First-principles data

(110) surface of molybdenum with a 2×1 superstructure of oxygen in threefold hollows at half-monolayer coverage, C atom (bonded to H, 2 C and Zr; one of 5 alike) of intact adsorbed ZrCp(NMe2)3, adsorbate coverage of 0.89 per nm² by r²SCAN on r²SCAN+rVV10 geometries (remark: at best metastable, as a reacted form is lower) -> Bader charge of C (ground state) -0.19 e, range of the initial-state C 1s shifts over the like atoms (highest less lowest) 0.06 eV
gaseous benzaldehyde, C atom (bonded to 3 C), isolated gas-phase molecule by r²SCAN on r²SCAN+rVV10 geometries -> Bader charge of C (ground state) 0.02 e, Bader charge of C (with the core hole, counting its charge) -1.24 e
OH-terminated α-cristobalite SiO₂(101) bearing 4.9 single Si–OH groups per square nanometer, C atom (in C7H20HfN3; bonded to 2 H, N and C; one of 2 alike) of the adsorbed product of the step O-Hf(NEtMe)3* + MeNH2 → O-Hf(NHMe)(NEtMe)2* + HNEtMe (earlier: Hf(NEtMe)4 binds at O-H and loses NEtMe as HNEtMe), adsorbate coverage of 0.61 per nm² by r²SCAN on r²SCAN+rVV10 geometries (remark: the product may have lower forms) -> Bader charge of C (ground state) 0.40 e, Bader charge of C (with the core hole, counting its charge) -0.72 e, adsorbate's gain of Bader electrons with the core hole (which overstates the charge transfer) 0.07, range of the initial-state C 1s shifts over the like atoms (highest less lowest) 0.09 eV
Si(100)-(2×1), with one OH and one H on each dimer, and every OH on the same side of the row, C atom (in C11H24N3Zr; bonded to 3 H and N; C-N 1.45 Å; one of 2 alike) of reacted ZrCp(NMe2)3 (turned into C11H24N3Zr (with H from the slab, on O)), coverage 0.85 per nm² by r²SCAN on r²SCAN+rVV10 geometries (remark: other products may be lower) -> Bader charge of C (ground state) 0.35 e, Bader charge of C (with the core hole, counting its charge) -0.80 e, adsorbate's gain of Bader electrons with the core hole (which overstates the charge transfer) 0.10, range of the initial-state C 1s shifts over the like atoms (highest less lowest) 0.20 eV
amorphous Al₂O₃ with 7.2 F atoms/nm², C atom (bonded to 3 H and C; one of 2 alike) of intact adsorbed iPrOH, adsorbate coverage of 0.90 per nm² by r²SCAN on r²SCAN+rVV10 geometries (remark: one small patch, and a learned potential made the glass; the surface is metastable, as it has a lower form) -> Bader charge of C (ground state) 0.03 e, Bader charge of C (with the core hole, counting its charge) -1.11 e, adsorbate's gain of Bader electrons with the core hole (which overstates the charge transfer) 0.06
hydroxyl-covered monoclinic HfO₂(1̄11) with OH densities of 2.3 nm⁻² (terminal) and 2.3 nm⁻² (bridging), C atom (bonded to 2 F and C, and to O of the surface) of intact adsorbed hexafluorobutadiene, adsorbate coverage of 0.76 per nm² by r²SCAN on r²SCAN+rVV10 geometries (remark: a bond of the surface opens) -> Bader charge of C (ground state) 1.75 e, Bader charge of C (with the core hole, counting its charge) 0.72 e, adsorbate's gain of Bader electrons with the core hole (which overstates the charge transfer) 0.77
Ru(0001), with a quarter layer of O in hcp hollows (2×2), C atom (bonded to 3 C and Ru; one of 3 alike) of intact adsorbed (2,4-dimethylpentadienyl)(ethylcyclopentadienyl)ruthenium, coverage 0.99 per nm² by r²SCAN on r²SCAN+rVV10 geometries -> Bader charge of C (ground state) -0.09 e, Bader charge of C (with the core hole, counting its charge) -1.21 e, adsorbate's gain of Bader electrons with the core hole (which overstates the charge transfer) 0.73, range of the initial-state C 1s shifts over the like atoms (highest less lowest) 0.15 eV
Ir(111), with a quarter layer of O in fcc hollows (2×2), C atom (in C14H17Ru; bonded to H, 2 C and Ru; one of 8 alike) of the adsorbed product of the step Ru(EtCp)2 → C14H17Ru* + H* (Ru(EtCp)2 dissociates at a C-H bond of an ethyl's CH3), coverage 0.98 per nm² by r²SCAN on r²SCAN+rVV10 geometries (remark: the product may have lower forms; the hole is probably overscreened in this small cell; a charge-transfer final state, so the main line may lie higher) -> Bader charge of C (with the core hole, counting its charge) -1.25 e, adsorbate's gain of Bader electrons with the core hole (which overstates the charge transfer) 0.45
β-Si₃N₄(0001) (6.0 NH₂/nm², 6.0 NH/nm²), C atom (in C10H24MoN3; bonded to 3 H and N; one of 2 alike) of the adsorbed product of the step N-H* + Mo(NtBu)2(NMe2)2 → N-Mo(NtBu)2(NMe2)* + HNMe2, adsorbate coverage of 0.67 per nm² by r²SCAN on r²SCAN+rVV10 geometries (remark: the product may have lower forms) -> Bader charge of C (ground state) 0.39 e, Bader charge of C (with the core hole, counting its charge) -0.76 e, adsorbate's gain of Bader electrons with the core hole (which overstates the charge transfer) 0.13, range of the initial-state C 1s shifts over the like atoms (highest less lowest) 0.11 eV
bare (110) face of RuAl, C atom (bonded to H, 2 C and Ru, and to Ru of the surface) of intact adsorbed Ru(EtCp)2, adsorbate coverage of 1.00 per nm² by r²SCAN on r²SCAN+rVV10 geometries (remark: partly dissociated, with a bond stretched by over 18%; at best metastable, as a reacted form is lower) -> Bader charge of C (ground state) -0.23 e, Bader charge of C (with the core hole, counting its charge) -1.19 e, adsorbate's gain of Bader electrons with the core hole (which overstates the charge transfer) 0.83